Computed values

| Compound | Symmetry | Method | ΔEg (smallest vertical gap minus band gap, HSE06 with SOC) [eV] | SOC-induced band gap narrowing (HSE06) [eV] |
|---|---|---|---|---|
| SbAsTe3 | C2/m | HSE06 with spin-orbit coupling | 0.10 | 0.15 |
| LuInO3 | P63cm | HSE06 with spin-orbit coupling | 0.16 | 0.01 |